Relaxed structures from a DFT study of Bi on Si's site next to a vacancy of Si in Si (Fd-3m)

They can include metastable forms, forms that only their symmetry keeps from distorting, and reference structures, such as a clean host or a free molecule. Many lattices were held, and may come from another functional. Learned potentials proposed many of the starting structures, and made any amorphous part.

A supercell with the defect (1 Bi and 214 Si atoms, charge +1, net moment 2 μB), relaxed in HSE06:
215
Lattice="16.3327 0 0 0 0 16.3327 0 -16.3327 0" pbc="T T T"
Si 0.68 -15.652 0.683
Si 6.124 -15.655 0.688
Si 11.562 -15.653 0.674
Si 3.402 -12.932 0.691
Si 8.846 -12.931 0.682
Si 14.291 -12.93 0.676
Si 0.682 -10.216 0.68
Si 6.125 -10.209 0.684
Si 11.569 -10.209 0.678
Si 3.404 -7.491 0.682
Si 8.847 -7.487 0.681
Si 14.292 -7.487 0.675
Si 0.679 -4.766 0.678
Si 6.126 -4.766 0.682
Si 11.569 -4.765 0.676
Si 3.403 -2.043 0.682
Si 8.845 -2.044 0.682
Si 14.288 -2.043 0.679
Si 10.202 -14.294 2.041
Si 15.649 -14.29 2.039
Si 7.483 -11.571 2.044
Si 12.926 -11.571 2.039
Si 4.761 -8.852 2.046
Si 15.649 -8.85 2.035
Si 10.206 -8.849 2.041
Si 2.036 -6.133 2.036
Si 7.483 -6.128 2.044
Si 12.929 -6.127 2.037
Si 4.761 -3.404 2.043
Si 10.203 -3.407 2.036
Si 15.649 -3.405 2.038
Si 2.039 -0.684 2.041
Si 12.916 -0.683 2.029
Si 4.761 -14.296 2.051
Si 2.039 -11.576 2.051
Si 7.477 -0.684 2.05
Si 3.392 -15.66 3.41
Si 8.838 -15.655 3.404
Si 14.268 -15.646 3.379
Si 0.675 -12.942 3.414
Si 6.121 -12.933 3.407
Si 11.561 -12.93 3.398
Si 3.4 -10.213 3.408
Si 8.843 -10.209 3.402
Si 14.289 -10.207 3.397
Si 0.68 -7.492 3.399
Si 6.123 -7.491 3.405
Si 11.567 -7.486 3.399
Si 3.406 -4.78 3.39
Si 8.845 -4.766 3.401
Si 14.289 -4.765 3.399
Si 0.673 -2.04 3.398
Si 6.108 -2.049 3.418
Si 11.557 -2.042 3.392
Si 2.026 -3.427 4.744
Si 12.912 -3.41 4.746
Si 15.618 -0.676 4.732
Si 2.038 -14.309 4.782
Si 7.476 -14.296 4.767
Si 12.923 -14.288 4.758
Si 4.758 -11.578 4.769
Si 10.2 -11.571 4.763
Si 15.651 -11.563 4.759
Si 7.481 -8.852 4.767
Si 2.041 -8.847 4.765
Si 12.926 -8.847 4.761
Si 4.76 -6.128 4.767
Si 10.205 -6.128 4.763
Si 15.644 -6.13 4.759
Si 7.484 -3.404 4.766
Si 4.736 -0.679 4.791
Si 10.201 -0.683 4.759
Si 6.117 -15.66 6.135
Si 0.6 -15.638 6.1
Si 11.557 -15.647 6.115
Si 3.394 -12.939 6.133
Si 8.837 -12.931 6.125
Si 14.267 -12.903 6.112
Si 0.679 -10.207 6.124
Si 6.119 -10.213 6.128
Si 11.557 -10.203 6.12
Si 3.4 -7.486 6.128
Si 8.845 -7.491 6.124
Si 14.289 -7.487 6.124
Si 0.677 -4.766 6.125
Si 6.137 -4.779 6.122
Si 11.567 -4.766 6.123
Si 3.418 -2.134 6.11
Si 8.846 -2.043 6.125
Si 14.269 -2.037 6.097
Si 15.619 -3.395 7.438
Si 4.745 -14.309 7.49
Si 10.201 -14.292 7.482
Si 15.634 -14.25 7.467
Si 2.041 -11.564 7.486
Si 7.476 -11.576 7.489
Si 12.918 -11.553 7.484
Si 4.762 -8.847 7.487
Si 10.205 -8.846 7.486
Si 15.652 -8.845 7.485
Si 2.038 -6.122 7.489
Si 7.491 -6.133 7.491
Si 12.933 -6.12 7.481
Si 4.783 -3.427 7.501
Si 10.205 -3.406 7.483
Si 7.486 -0.684 7.489
Si 12.91 -0.687 7.467
Bi 1.608 -1.086 7.919
Si 8.845 -15.652 8.848
Si 14.285 -15.643 8.794
Si 0.682 -12.925 8.845
Si 11.57 -12.933 8.835
Si 3.403 -10.207 8.849
Si 8.847 -10.215 8.844
Si 14.29 -10.204 8.846
Si 0.681 -7.487 8.847
Si 6.128 -7.492 8.847
Si 11.571 -7.485 8.845
Si 8.849 -4.766 8.849
Si 14.306 -4.751 8.84
Si 11.563 -2.042 8.843
Si 3.427 -15.639 8.927
Si 6.114 -12.941 8.852
Si 3.4 -4.765 8.85
Si 6.129 -2.04 8.855
Si 7.488 -14.29 10.211
Si 12.93 -14.291 10.215
Si 2.061 -14.25 10.227
Si 4.768 -11.564 10.209
Si 10.214 -11.571 10.211
Si 15.656 -11.562 10.205
Si 2.043 -8.846 10.208
Si 7.493 -8.85 10.211
Si 12.934 -8.841 10.206
Si 4.768 -6.129 10.215
Si 10.212 -6.126 10.206
Si 15.659 -6.116 10.201
Si 2.089 -3.395 10.242
Si 7.49 -3.405 10.211
Si 12.926 -3.408 10.192
Si 4.795 -0.676 10.241
Si 10.204 -0.684 10.206
Si 15.595 -0.571 10.265
Si 14.315 -2.074 11.545
Si 11.57 -15.659 11.563
Si 0.733 -15.642 11.575
Si 6.148 -15.646 11.592
Si 3.415 -12.903 11.593
Si 8.851 -12.93 11.569
Si 14.299 -12.929 11.561
Si 0.682 -10.204 11.57
Si 6.13 -10.207 11.571
Si 11.575 -10.206 11.565
Si 3.403 -7.487 11.571
Si 8.853 -7.486 11.568
Si 14.296 -7.478 11.564
Si 0.687 -4.751 11.555
Si 6.128 -4.765 11.571
Si 11.572 -4.766 11.568
Si 3.43 -2.036 11.591
Si 8.848 -2.043 11.572
Si 4.769 -14.288 12.937
Si 10.21 -14.292 12.932
Si 15.645 -14.291 12.93
Si 2.043 -11.553 12.942
Si 7.488 -11.57 12.934
Si 12.932 -11.568 12.928
Si 4.766 -8.848 12.934
Si 10.211 -8.848 12.929
Si 15.654 -8.84 12.926
Si 2.046 -6.121 12.927
Si 7.49 -6.127 12.931
Si 12.933 -6.124 12.927
Si 4.781 -3.41 12.948
Si 10.211 -3.405 12.927
Si 15.668 -3.408 12.935
Si 7.498 -0.683 12.944
Si 12.944 -0.673 12.915
Si 2.06 -0.687 12.95
Si 8.853 -15.654 14.298
Si 14.297 -15.658 14.29
Si 3.413 -15.647 14.303
Si 0.692 -12.933 14.29
Si 6.128 -12.93 14.299
Si 11.573 -12.931 14.287
Si 3.406 -10.202 14.303
Si 8.85 -10.209 14.291
Si 14.295 -10.206 14.285
Si 0.682 -7.485 14.289
Si 6.128 -7.486 14.292
Si 11.572 -7.488 14.289
Si 3.404 -4.766 14.293
Si 8.851 -4.765 14.291
Si 14.292 -4.766 14.288
Si 0.685 -2.042 14.297
Si 6.135 -2.042 14.303
Si 11.579 -2.049 14.281
Si 15.649 -11.572 15.646
Si 12.931 -8.849 15.649
Si 15.654 -6.126 15.648
Si 12.933 -3.405 15.648
Si 10.213 -0.683 15.648
Si 2.045 -14.291 15.659
Si 7.487 -14.294 15.658
Si 12.928 -14.292 15.651
Si 4.764 -11.571 15.66
Si 10.208 -11.571 15.652
Si 2.041 -8.846 15.656
Si 7.486 -8.849 15.654
Si 4.764 -6.128 15.656
Si 10.209 -6.128 15.65
Si 2.045 -3.406 15.656
Si 7.492 -3.408 15.657
Si 4.769 -0.683 15.659
Si 15.655 -0.683 15.656

A supercell with the defect (1 Bi and 214 Si atoms, charge +1), relaxed in HSE06:
215
Lattice="16.3327 0 0 0 0 16.3327 0 -16.3327 0" pbc="T T T"
Si 0.681 -15.652 0.68
Si 6.129 -15.651 0.677
Si 11.567 -15.654 0.676
Si 3.404 -12.925 0.676
Si 8.849 -12.929 0.678
Si 14.292 -12.933 0.68
Si 0.681 -10.205 0.677
Si 6.126 -10.206 0.679
Si 11.57 -10.209 0.681
Si 3.402 -7.487 0.676
Si 8.846 -7.485 0.682
Si 14.29 -7.487 0.687
Si 0.679 -4.765 0.682
Si 6.122 -4.762 0.68
Si 11.567 -4.765 0.687
Si 3.403 -2.041 0.68
Si 8.85 -2.042 0.677
Si 14.29 -2.044 0.682
Si 4.77 -14.286 2.034
Si 10.211 -14.29 2.039
Si 15.654 -14.292 2.043
Si 2.044 -11.561 2.034
Si 7.489 -11.566 2.039
Si 12.932 -11.57 2.042
Si 4.765 -8.844 2.039
Si 10.209 -8.846 2.042
Si 15.651 -8.842 2.049
Si 2.04 -6.13 2.036
Si 7.485 -6.123 2.042
Si 12.932 -6.123 2.049
Si 4.763 -3.4 2.042
Si 10.213 -3.404 2.049
Si 15.655 -3.4 2.043
Si 2.044 -0.679 2.039
Si 7.493 -0.678 2.034
Si 12.924 -0.682 2.036
Si 8.851 -15.651 3.398
Si 14.279 -15.651 3.391
Si 3.408 -15.646 3.39
Si 0.683 -12.92 3.392
Si 6.128 -12.926 3.399
Si 11.57 -12.929 3.401
Si 3.404 -10.204 3.398
Si 8.849 -10.206 3.402
Si 14.292 -10.208 3.405
Si 0.685 -7.475 3.416
Si 6.126 -7.485 3.401
Si 11.571 -7.484 3.406
Si 3.404 -4.776 3.391
Si 8.847 -4.762 3.405
Si 14.299 -4.756 3.411
Si 0.684 -2.039 3.402
Si 6.134 -2.04 3.393
Si 11.58 -2.038 3.416
Si 2.059 -14.27 4.743
Si 2.051 -3.408 4.749
Si 4.784 -0.663 4.743
Si 15.647 -0.671 4.749
Si 7.494 -14.285 4.758
Si 12.93 -14.291 4.763
Si 4.77 -11.561 4.758
Si 10.211 -11.566 4.763
Si 15.655 -11.57 4.764
Si 2.043 -8.848 4.763
Si 7.489 -8.844 4.762
Si 12.932 -8.845 4.766
Si 4.764 -6.125 4.763
Si 10.21 -6.123 4.766
Si 15.65 -6.106 4.786
Si 7.485 -3.4 4.764
Si 12.951 -3.405 4.787
Si 10.207 -0.68 4.763
Si 0.642 -15.584 6.056
Si 6.137 -15.646 6.119
Si 11.565 -15.649 6.121
Si 3.409 -12.918 6.119
Si 8.851 -12.925 6.124
Si 14.278 -12.918 6.123
Si 0.681 -10.208 6.124
Si 6.13 -10.205 6.124
Si 11.567 -10.203 6.126
Si 3.407 -7.491 6.12
Si 8.852 -7.487 6.126
Si 14.295 -7.482 6.133
Si 6.137 -4.776 6.123
Si 11.573 -4.76 6.133
Si 3.47 -2.08 6.057
Si 8.848 -2.041 6.124
Si 0.704 -4.73 6.162
Si 14.327 -2.018 6.164
Si 4.785 -14.27 7.468
Si 10.207 -14.291 7.484
Si 15.648 -14.276 7.476
Si 2.044 -11.567 7.483
Si 7.493 -11.561 7.484
Si 12.924 -11.563 7.487
Si 15.652 -8.851 7.487
Si 4.764 -8.848 7.485
Si 10.209 -8.845 7.487
Si 2.042 -6.138 7.485
Si 7.491 -6.13 7.487
Si 12.922 -6.133 7.486
Si 4.779 -3.407 7.476
Si 10.204 -3.403 7.488
Si 15.628 -3.429 7.547
Si 7.488 -0.678 7.484
Si 12.917 -0.681 7.485
Bi 1.725 -0.995 7.803
Si 8.847 -15.652 8.847
Si 14.324 -15.688 8.822
Si 0.684 -12.929 8.843
Si 6.135 -12.92 8.845
Si 11.58 -12.943 8.842
Si 3.403 -10.208 8.846
Si 8.85 -10.204 8.847
Si 14.29 -10.209 8.849
Si 6.112 -7.475 8.842
Si 8.846 -4.765 8.849
Si 3.366 -4.731 8.822
Si 6.126 -2.039 8.844
Si 3.471 -15.584 8.885
Si 0.677 -7.491 8.85
Si 11.565 -7.489 8.856
Si 14.276 -4.78 8.88
Si 11.564 -2.045 8.85
Si 2.052 -14.276 10.213
Si 7.484 -14.292 10.205
Si 12.949 -14.313 10.211
Si 4.763 -11.57 10.205
Si 10.212 -11.576 10.21
Si 15.655 -11.57 10.205
Si 2.04 -8.852 10.208
Si 12.926 -8.854 10.211
Si 7.478 -8.842 10.21
Si 15.64 -6.15 10.22
Si 4.741 -6.106 10.21
Si 10.201 -6.129 10.211
Si 1.982 -3.43 10.232
Si 7.485 -3.4 10.205
Si 12.906 -3.415 10.219
Si 4.778 -0.671 10.213
Si 10.204 -0.683 10.208
Si 15.623 -0.734 10.236
Si 0.705 -15.688 11.536
Si 3.364 -2.019 11.534
Si 6.137 -15.651 11.582
Si 11.572 -15.661 11.565
Si 3.405 -12.918 11.582
Si 8.847 -12.933 11.567
Si 14.299 -12.938 11.561
Si 0.678 -10.209 11.571
Si 6.122 -10.208 11.567
Si 11.568 -10.214 11.57
Si 3.394 -7.482 11.565
Si 8.84 -7.487 11.57
Si 14.279 -7.501 11.581
Si 0.647 -4.78 11.584
Si 6.116 -4.756 11.561
Si 11.555 -4.776 11.581
Si 14.276 -2.075 11.584
Si 8.845 -2.044 11.571
Si 4.764 -14.291 12.93
Si 10.21 -14.293 12.928
Si 15.649 -14.313 12.911
Si 2.04 -11.564 12.935
Si 7.485 -11.57 12.928
Si 12.931 -11.577 12.929
Si 15.649 -8.854 12.935
Si 4.761 -8.845 12.928
Si 10.205 -8.85 12.931
Si 2.042 -6.133 12.938
Si 7.479 -6.123 12.928
Si 12.924 -6.131 12.936
Si 4.74 -3.405 12.91
Si 10.201 -3.406 12.934
Si 2.042 -0.681 12.942
Si 7.491 -0.682 12.936
Si 12.922 -0.681 12.938
Si 15.641 -3.414 12.955
Si 8.851 -15.654 14.293
Si 14.295 -15.66 14.288
Si 3.407 -15.649 14.295
Si 0.685 -12.943 14.281
Si 6.126 -12.929 14.29
Si 11.571 -12.934 14.289
Si 3.401 -10.203 14.293
Si 8.846 -10.209 14.291
Si 14.29 -10.215 14.293
Si 0.672 -7.49 14.295
Si 6.121 -7.484 14.289
Si 11.564 -7.491 14.296
Si 3.394 -4.76 14.288
Si 8.84 -4.765 14.292
Si 14.28 -4.776 14.305
Si 0.678 -2.045 14.296
Si 6.112 -2.037 14.28
Si 11.565 -2.05 14.295
Si 7.489 -14.29 15.649
Si 4.765 -11.566 15.649
Si 15.65 -11.577 15.648
Si 7.478 -3.404 15.647
Si 2.043 -14.291 15.652
Si 12.932 -14.293 15.651
Si 10.209 -11.57 15.651
Si 2.041 -8.845 15.651
Si 7.485 -8.846 15.651
Si 12.929 -8.85 15.655
Si 4.761 -6.122 15.65
Si 10.205 -6.126 15.655
Si 15.649 -6.129 15.659
Si 2.04 -3.403 15.656
Si 12.926 -3.406 15.659
Si 4.764 -0.68 15.653
Si 10.209 -0.681 15.651
Si 15.652 -0.683 15.656
